{"formula": "O vacancy decorated with 2 H atoms close to the a-Al2O3/bixbyite-In2O3(001) interface", "case": "5.2 Å into the amorphous Al2O3 from interface 1", "xc": "HSE06", "remark": "one site in one model; shallow levels aren't counted; the passivant doesn't stay bonded at the defect; includes a wider rearrangement of the stack", "stable charge state with the Fermi level at the valence band maximum of bixbyite In2O3 [e]": 4, "most stable charge state for EF at the bixbyite In2O3 CBM [e]": 2}